First-principles data

| Formula | Symmetry | Case | Method | Remark | Result | experiment |
|---|---|---|---|---|---|---|
| (110) face of rutile TiO$_2$ without adsorbates | - | etch step *OH + *OH → *O + H2O(g) (H2O forming from OH and a neighbouring OH; once the site has reacted with 2 HBr), 1.15 nm² cell | transition-state theory on r2SCAN+rVV10 | not checked against measurements; sensitive to the slab's thickness; the initial surface may have a lower form; the products lie above the transition state | log10 of the rate constant of crossing the barrier in s⁻¹ (25 °C) -10.4; log10 of the rate constant of crossing the barrier in s⁻¹ (250 °C) -0.3; log10 of the rate constant of crossing the barrier in s⁻¹ (600 °C) 5.0 | - |
| adlayer of dmpd on Ru(10-15) | - | 1.35 nm² cell, dmpd: 2,4-dimethylpentadienyl | RPBE//rev-vdW-DF2 | not checked against measurements | mean formation energy per adsorbate (0.7 per nm², against CH4(g) and H2(g)) 5.69 eV; mean formation energy per adsorbate (1.5 per nm², against CH4(g) and H2(g)) 6.00 eV; mean formation energy per adsorbate (2.2 per nm², against CH4(g) and H2(g)) 7.29 eV; mean formation energy per adsorbate (3.0 per nm², against CH4(g) and H2(g)) 7.75 eV | - |
| TaN (tantalum mononitride) | No. 187 | WC-type structure, in tension along [2-1-10], other stresses relaxed | r²SCAN | - | distance between the Ta-N neighbours that the load stretches most (at 27.5% tensile strain) 2.445 Å | - |
| interstitial H in amorphous In-Zn-O with an In/Zn atomic ratio of 1/5 | - | 150-atom sample no. 3 | HISS | a learned potential made the glass; the activation energy is too high, to judge by measurements | long-range migration barrier from the deepest site (charge +1) 1.32 eV | - |
| alpha-tungsten(VI) chloride | - | - | RPBE//rev-vdW-DF2 | not checked against measurements; has imaginary modes | formation energy -0.79 eV per atom | formation enthalpy -593.7 kJ/mol, or -0.879 eV/atom (298.15 K) |
| TiSi2 | Fddd | C54 structure, axes b < a < c, in tension along [001], other stresses relaxed | r²SCAN | - | true tensile stress (at 1% tensile strain) 4.05 GPa; true tensile stress (at 2.5% tensile strain) 9.44 GPa; true tensile stress (at 5% tensile strain) 16.3 GPa; true tensile stress (at 7.5% tensile strain) 21.8 GPa | - |
| amorphous SiO$_2$ with 4.1 OH/nm² | - | reaction [C2H3O2]* + Ti(NMe2)4 → NMe2* + [C2H3O2]Ti(NMe2)3 (Ti(NMe2)4 = tetrakis(dimethylamido)titanium) at a full inhibitor layer of acetic acid (bound by AcOH + OH* → C2H3O2* + H2O; 3.4 per nm²), 1.45 nm² cell | r2SCAN+rVV10 | not checked against measurements; one patch of a glass that a learned potential made; the slab has a lower form | reaction energy (from the separated reactants to the adsorbed products) -0.20 eV | - |
| gaseous GeH2Cl | - | name: chlorogermyl radical | PBE0-D3(BJ)//ωB97X-D3(BJ) | not checked against measurements | vertical ionization energy 8.97 eV; adiabatic ionization energy 8.02 eV; vertical electron affinity 1.45 eV; adiabatic electron affinity 2.24 eV; anion vertical detachment energy 2.82 eV | - |
| gas-phase reaction RuBr3 → RuBr2 + Br | - | - | a collision-limit estimate on PBE0-D3(BJ) | not checked against measurements; spin-orbit coupling is treated only roughly | log10 of an upper bound on the high-pressure rate constant in s⁻¹ (200 °C) -6.9; log10 of an upper bound on the high-pressure rate constant in s⁻¹ (300 °C) -3.0; log10 of an upper bound on the high-pressure rate constant in s⁻¹ (400 °C) -0.3 | - |
| supported Mo_6 cluster on bare α-Al$_2$O$_3$(0001) | - | lowest form found, unreacted with the surface | rev-vdW-DF2 | the same calculation in r2SCAN+rVV10 missed its lab check; the program warned about an electronic state | energy to detach one atom as an isolated adatom 3.66 eV | - |
| bare Mo(110) | - | reaction HfCl4 → HfCl3* + Cl* at a full inhibitor layer of pyridine (bound by pyridine → C5H4N* + ½ H2; 4.6 per nm²), 1.54 nm² cell, gas at 10 Pa | transition-state theory on r2SCAN+rVV10 | not checked against measurements; other bonds change too; the product can fall back, so it assumes a further step that takes 1 s; with estimated vibrations | log10 of the net rate per site in s⁻¹, ignoring competing reactions (150 °C) -9.4; log10 of the net rate per site in s⁻¹, ignoring competing reactions (250 °C) -7.7; log10 of the net rate per site in s⁻¹, ignoring competing reactions (350 °C) -7.9 | - |
| the aqueous equilibrium [Au(H2O)2]⁺ + C2H7NO ⇌ [Au(C2H7NO)(H2O)]⁺ + H2O | - | ligand, in any protonation state: ethanolamine | ωB97M-V/C-PCM//B3LYP-D4 with no outer waters | the same calculation in ωB97M-V/SMD missed its lab check | log10 of the binding constant at 25 °C 15.7 | - |